DFT results

dissociative electron attachment to gas-phase C₂H₆ yielding H⁻ and C₂H₅, parent molecule: ethane | CCSD(T)//ωB97X-D3(BJ) (remark: not checked against measurements) | thermochemical reaction threshold ΔE(0 K): 3.56 eV
Re at the symmetric Σ17 [001] tilt grain boundary with (530) boundary plane in bcc Mo, one solute atom per 0.87 nm² | r²SCAN (remark: not checked against measurements) | segregation energy to the free surface, referenced to a substitutional solute in bulk Mo, most favourable site on either fracture surface (negative favours segregation): -0.04 eV
Ru interstitial in a-HfAl₂O₅, charge 0, mean over cells' lowest sites | r²SCAN (remark: not checked against measurements; a learned potential made the glass; the glass settled further in some cells) | E_sol vs. bulk Ru: 3.47 eV | formation energy with μ_Ru set to the energy of an isolated Ru atom: -2.80 eV
hydroxylated rutile SnO2(110), with 4.7 terminal OH and 4.7 bridging OH per nm², after replacing 2.3 OH per nm² by Cl, 1.29 nm² cell | rev-vdW-DF2//r²SCAN+rVV10 (remark: sensitive to the slab's thickness) | E_vac(modified) − E_vac(unmodified), each relative to the potential deep in the slab: 0.49 eV
InGaZnO₄ (amorphous, low density, 4.75 g/cm³), O atom (neighbours Ga at 1.83 Å (which has 4 O), Zn at 1.98 Å (4 O), In at 2.09 Å (5 O)), defect-free, quenched sample 7 | r²SCAN ΔSCF (remark: not checked against measurements; a learned potential made the glass) | O 1s core-level binding energy shift relative to the O average in the defect-free film: -0.07 eV
H_i point defect near the interface of a-Al₂O₃ on a-SiO₂, 3.5 Å into the amorphous SiO2 from interface 2, bonded to 1 O at charge +1, bonded to 2 Al at charge -1 | r²SCAN (remark: one site in one model; not converged with the cell's size; its depth differs with its charge; the same calculation in HSE06 missed its lab check) | ε(+1/-1) − E_VBM, a-Al₂O₃: 2.81 eV
gas-phase ligand exchange SiH3N(CH3)2 + SiH3N(CH3)2 → SiH2(N(CH3)2)2 + SiH4 | transition-state theory with Eckart tunneling on CCSD(T)//ωB97X-D3(BJ) (remark: not checked against measurements) | log₁₀ of the second-order rate constant (cm³ molecule⁻¹ s⁻¹) in the infinite-pressure limit at 100 °C: -26.8 | log₁₀ of the second-order rate constant (cm³ molecule⁻¹ s⁻¹) in the infinite-pressure limit at 200 °C: -24.6 | log₁₀ of the second-order rate constant (cm³ molecule⁻¹ s⁻¹) in the infinite-pressure limit at 300 °C: -23.2 | log₁₀ of the second-order rate constant (cm³ molecule⁻¹ s⁻¹) in the infinite-pressure limit at 400 °C: -22.1
rhombohedral Al₅Mo intermetallic (R3̄c), anti-site disordering, long-range order parameter -0.01, where 1 is ordered and 0 random | GGA-PBEsol (remark: a cell changed shape, which a film might not allow) | typical Mo–Mo NN distance: 2.90 Å | typical nearest-neighbor distance from Mo to Al: 2.67 Å | typical Al–Al NN distance: 2.71 Å
O at the coincidence interface of Cu(111) with Ta-terminated WC-type TaN(0001), most stable site, one solute atom per 0.66 nm², matched at 4:3 surface cells, rotated by 30°, TaN strained by -0.6% and -0.6% | r²SCAN (remark: an idealized interface, with no sites tried inside the TaN) | shortest O-Cu distance from the solute: 1.99 Å | shortest O-Ta distance from the solute: 2.01 Å | shortest O-N distance from the solute: 2.63 Å | atoms-in-molecules (AIM) charge of the O solute atom: -1.25 e | Voronoi volume V_V of solute O: 11.9 Å3
bare W(110), reaction [C5H4N]* + Mo(PhEt)2 → [C5H4N]Mo(PhEt)* + PhEt (Mo(PhEt)2 = bis(ethylbenzene)molybdenum) at a full inhibitor layer of pyridine (bound by pyridine → C5H4N* + ½ H2; 4.7 per nm²), less one molecule per cell,, 1.48 nm² cell | optB88-vdW//r²SCAN+rVV10 (remark: not checked against measurements; a spectator ligand has slipped on or left its metal; a structure isn't fully relaxed) | reaction energy from the separated reactants to the adsorbed products: -1.94 eV | net reaction energy with reactants and products at infinite separation: -1.16 eV
a free-standing (001) film of 4 cation layers cut from monoclinic (P21/c) ZrO2, with 2 H2O taken up on each face per 27 Å² cell | r²SCAN+rVV10 (remark: not checked against measurements; sensitive to the arrangement of H; the k-mesh can miss a band edge) | mean IE of the two faces: 6.51 eV | electron affinity averaged over both surfaces: 2.22 eV | computed electronic band gap (counting any surface states): 4.28 eV
single gas-phase pair of neutral C and Tl atoms, lowest electronic state found, spin-unrestricted | scalar-relativistic r²SCAN | net number of unpaired spins at a separation of 1.8 Å: 3 | net number of unpaired spins at a separation of 2 Å: 3
silanol-terminated SiO₂ (α-cristobalite, (101) face) with 4.9 single ≡Si–OH sites per nm², intact adsorbed TiBr4, coverage 0.61 per nm² | r²SCAN on r²SCAN+rVV10 geometries | adsorption-induced vacuum level shift ΔE_vac (relative to the surface without adsorbate): 0.29 eV
aqueous cleavage of the Si-Si bond of SiH3-SiH3 (a cluster model of silicon) by water (helped by HF), 3 further explicit waters, etchant at 1 mol/L, direct path with no adduct | ωB97M-V/C-PCM//B3LYP-D4 (remark: this method missed its lab check; the change with temperature is unreliable) | log10 of the Eyring rate constant per bond (s⁻¹) at 80 °C and 1 M etchant: -10.3
reaction Al(CH3)3* → Al(CH3)2* + CH3* on Al-terminated θ-CuAl2(001) precovered with 1.6 dmap per nm², 1.83 nm² cell, dmap: 1-dimethylamino-2-propoxide | r²SCAN+rVV10//rev-vdW-DF2 (remark: the same calculation in rev-vdW-DF2 missed its lab check on clean surfaces' barriers; the layer rearranges into a higher form than its reference, and a lower one may exist; the clean surface's cell may differ in width) | TS energy shift, covered minus clean surface, gas-referenced: 0.27 eV
H-terminated Si₀.₅Ge₀.₅(100)-(2×1) with one H per dimer atom, etch step (*Ge)(*GeH)(*Si)SiH + HCl(g) → (*GeH)(*Si)SiHCl + *GeH (HCl breaking the Si-Ge back bond), at the Si that starts bonded to H at 1.49, Si at 2.36, Ge at 2.40 and Ge at 2.45 Å, whose 2.40 Å bond breaks, 1.22 nm² cell | transition-state theory on RPBE//r²SCAN+rVV10 (remark: r2SCAN+rVV10 missed its lab check on barriers; a lower path may exist; one random arrangement of the alloy) | common logarithm of the rate in s⁻¹ per empty site for crossing the barrier from the gas at 1 Torr and 25 °C: -25.8 | common logarithm of the rate in s⁻¹ per empty site for crossing the barrier from the gas at 1 Torr and 250 °C: -13.3 | common logarithm of the rate in s⁻¹ per empty site for crossing the barrier from the gas at 1 Torr and 600 °C: -6.6